First-principles data

PET-OMat-S (machine-learned potential) run on In2AlPSb2 (P3m1) finished: frequency of the lowest Γ-point optical mode (negative values denote imaginary frequencies) = 31.58 1/cm
HISS run on B4P2BiSb (P-4m2) finished: atomic volume = 14.7 Å³ per atom
PET-OMat-S (machine-learned potential) run on tetragonal Ru₄NiAl₅ (P4/mmm) finished: compression modulus = 185 GPa
GGA-PBEsol run on monoclinic Ag₂Tl (Cm) finished: frequency of the lowest Γ-point optical mode (negative values denote imaginary frequencies) = 26.31 1/cm